Computed values

Crystal; Space group; System; Theory; Remark; Result
Cu3Sn; P63/mmc; -; DFT-LDA; doubtful; density of states within about 0.2 eV of the Fermi level 0.280 states/eV per atom
ThAs2; P4/nmm; -; DFT-LDA; -; density of states within about 0.2 eV of the Fermi level 0.384 states/eV per atom
Zr2VRu3Si3; Amm2; [100]–[010] shear strain: +1.8%; RPBE; -; "density of states within about 0.2 eV of the Fermi level 0.616 states/eV per atom; spin polarisation near the Fermi level 24.51 %; largest spin moment on one atom 1.091 μB"
Se; Pm-3m; -; PBE+SOC; -; "density of states within about 0.2 eV of the Fermi level 0.532 states/eV per atom; mean Fermi velocity 14.67 10⁵ m/s"
MgAl2CGe; P3m1; pressure: 4.5 GPa; SCAN; -; density of states within about 0.2 eV of the Fermi level 0.134 states/eV per atom
TiTaCN; R3m; pressure: 4 GPa; DFT-LDA; -; "density of states within about 0.2 eV of the Fermi level 0.316 states/eV per atom; mean Fermi velocity 7.035 10⁵ m/s"
Hf2ZrSe4Te2; P3m1; ε_biax = +1% in the (0001) plane; optB88-vdW; -; density of states within about 0.2 eV of the Fermi level 0.192 states/eV per atom
Ta3NbRu4; Pmmm; pressure: 3 GPa; r²SCAN; -; density of states within about 0.2 eV of the Fermi level 0.789 states/eV per atom